Simulation summary

With PBE+D3(BJ), we obtain for a sheet of WTaSe4 (space group C2/m) (number of layers: 2) a cleavage energy of 0.62 J/m^2.
With PBE+D3(BJ), we obtain for a sheet of Sn2S3Se (space group Pm) (number of layers: 3) a cleavage energy of 0.34 J/m^2.
With PBE+D3(BJ), we obtain for a sheet of MoSeTe (space group P21/m) (number of layers: 2) a cleavage energy of 0.55 J/m^2.
Calculations on a sheet of YCl (space group R-3m) (number of layers: 2) with rev-vdW-DF2 yield a cleavage energy of 0.23 J/m^2.
With PET-OMAD-S+D3(BJ) (machine-learned potential), we obtain for a sheet of 2H-CdI2 (space group P-3m1) (number of layers: 4) a cleavage energy of 0.38 J/m^2.
Calculations on a sheet of ZrHfSe2Te2 (space group Pm) (layer count 1) with PBE+D3(BJ) yield a cleavage energy of 0.47 J/m^2.
Calculations on a sheet of FeSe (space group P4/nmm) (number of layers: 3) with rev-vdW-DF2 (remark: doubtful) yield a cleavage energy of 0.39 J/m^2.
With rVV10, we obtain for a sheet of CrSiTe3 (space group R-3) (number of layers: 2) a cleavage energy of 0.38 J/m^2.
Calculations on a sheet of rhombohedral Bi2Se3 (space group R-3m) (2 layers) with PBE+D3(BJ) yield a cleavage energy of 0.41 J/m^2.
Calculations on a sheet of MoSTe (space group Cm) (layer count 1) with PBE+D3(BJ) yield a cleavage energy of 0.52 J/m^2.
Calculations on a sheet of BN (space group P-6m2) (number of layers: 3) with LDA yield a cleavage energy of 0.16 J/m^2.
Calculations on a sheet of HfTaTe4 (space group P2/m) (2 layers) with PBE+D3(BJ) yield a cleavage energy of 0.62 J/m^2.
With PBE+D3(BJ), we obtain for a sheet of Au2WS4 (space group P-42m) (2 layers) a cleavage energy of 0.38 J/m^2.
Calculations on a sheet of 2H-LaBr2 (layer count 1) with LDA yield a cleavage energy of 0.15 J/m^2.
Calculations on a sheet of Sn2TiSe6 (space group C2/m) (layer count 1) with PBE+D3(BJ) yield a cleavage energy of 0.41 J/m^2.
Calculations on a sheet of Al2ZnP2I2 (space group Fmm2) (number of layers: 2) with PET-MAD-S 1.6+D3(BJ) (machine-learned potential) yield a cleavage energy of 0.30 J/m^2.